Simulation summary

We ran r²SCAN molecular dynamics on one impact of a neutral 25 eV Ar atom on a-SiO₂ surface with 4.1 Si-CH₃ moieties per nm² (incident along the normal, aimed at a point 0.1 Å from the middle of the widest gap between the top atoms, on a line that passes 1.83 Å from O 1.7 Å below the top and 1.53 Å from O 2.5 Å below the top, slab at 0 K, at the moment of the greatest force on the projectile) (remark: the total energy wasn't well conserved; one trajectory, not a mean; a learned potential made the glass) and found that its kinetic energy of the projectile is 7.23 eV. We ran HSE06 on r²SCAN geometries on a single Sc impurity in organosilicate low-k glass (SiCOH) with one methyl group for each three Si (charge +2, Fermi level at mid-gap, mean over cells' lowest sites) (remark: not checked against measurements; the glass is a bond-switching model) and found that its E_sol (ref. free Sc atom) is -3.43 eV.